Simulation summary

Crystal, Case, Method, Remark, Absolute height of the 1st of 2 peaks in the oxygen K-edge absorption spectrum [Mb], "σ_peak (O K-edge, 2nd of 2 peaks) [Mb]"
low-density a-InGaZnO₄ (ρ = 5.24 g/cm³), "O atom (of a hydroxyl; neighbours Zn at 1.90 Å (which has 4 O), In at 2.14 Å (5 O); H at 0.972 Å; 0.97 Å from the defect) at interstitial H (charge +1; as a hydroxyl; nearest metals Zn at 2.5 Å, In at 2.7 Å, Zn at 3.0 Å, Zn at 3.1 Å and Ga at 3.4 Å), 1 eV broadening, energies calibrated against the measured ZnO peak", r2SCAN with half a core hole, not checked against measurements; a learned potential made the glass; includes a lasting rearrangement of the glass, 1.34, 0.52